DFT results

Calculations on HgZnCd4S6 [Cm, No. 8] with HSE06 (remark: doubtful: it includes the strain energy of another functional's geometry) yield an energy of mixing from Cd2HgS3 and Cd2ZnS3 in the Imm2 structure of 2.3 meV/atom.